Calculated properties

The O atom (of those within 4 Å) whose 1s level changes most at an O vacancy holding one H (charge +1) in non-crystalline In-Zn oxide of metal composition In:Zn = 1:5 was studied in r²SCAN (remark: such values missed their lab check; a learned potential made the glass; some sites include a lasting rearrangement of the glass), where its mean absolute ¹⁷O NQCC (C_Q) of 19 oxygen sites equals 2.82 MHz, its lowest absolute value of C_Q(¹⁷O) across 19 sites equals 1.20 MHz, its largest absolute ¹⁷O NQCC (C_Q) of 19 oxygen sites equals 5.55 MHz, its 1σ variation over 19 sites in the unsigned ¹⁷O NMR quadrupolar coupling C_Q equals 1.37 MHz, its 4-site mean of the magnitude of C_Q = eQV_zz/h for O-17 bound to 2 In and 2 Zn equals 2.42 MHz and its 5-site mean of the magnitude of C_Q = eQV_zz/h for O-17 bound to 1 In and 3 Zn equals 2.70 MHz.
An ordered monolayer of the sulfonic acid C12H26O3S (R-SO3H → RSO3* + ½ H2, R = dodecyl) on pristine Ag(111) was studied in rev-vdW-DF2 (remark: this kind of calculation missed its lab check), where its most favourable monolayer density in terms of energy per molecule (of 3.47, 3.97 and 4.63) equals 4.63 molecules/nm².